| Crystal | Case | Method | Remark | Result |
|---|---|---|---|---|
| a-SiCN:H with 39 at.% H (modeled as Si36N22C28H54) | reaction Si-N + H2 → Si-H + H-N of one molecule with one Si-N bond, at one 1.78 Å bond picked as typical, with the attacked Si bonded to 3 N and 1 C, and the leaving N to 3 Si at angles of 120° and 125° to the bond, at the transition state | r2SCAN+rVV10 | the glass is a bond-switching model; other bonds change too; the highest of 3 saddles; a higher saddle may lie on the way | Bader charge on Si at the site of attack 3.01 e; Bader charge of the leaving nitrogen -2.12 e; partial charge (Bader) on the attacking H of the molecule -0.54 e; Bader charge on the transferred H atom 0.35 e |
| amorphous porous organosilicate (SiCOH) with a 2:3 molar ratio of methyl groups to silicon (Si27C18O45H54 structural model) | reaction Si-O + HBr → Si-Br + H-O of one molecule with one Si-O bond, in the final state after cleaving one typical 1.62 Å bond of a 141° Si–O–Si bridge, attacked Si center with 3 O and 1 C ligands, leaving O linked to 2 Si | r2SCAN+rVV10 | the glass is a bond-switching model | Bader charge on Si at the site of attack 3.01 e; Bader charge of the leaving oxygen -1.48 e; atoms-in-molecules (AIM) net charge of the molecule's bromine -0.70 e; Bader charge on the transferred H atom 0.66 e |